Computed values

compound & symmetry & theory & remark & result \\
\hline
InGa₃Se₂S₂ & P3m1, no. 156 & PBE0@PBE & - & theoretical minimum vertical band gap 2.394 eV \\
WPdSi & Pnma, no. 62 & PET-MAD-S 1.6 (machine-learned potential) & doubtful: it relaxed to a cell whose proportions differ from the given one's by over 8% & atomic volume 15 Å³/atom \\
ZrTi₂VSi₄ & Pmmm, no. 47 & revPBE & doubtful: it includes the strain energy of another functional's geometry & heat of formation -0.4 eV atom⁻¹ \\
Y₂ScInN₄ & R3m, no. 160 & LDA (VWN) & - & reciprocal of the direction-averaged inverse hole effective mass 0.424 m0 \\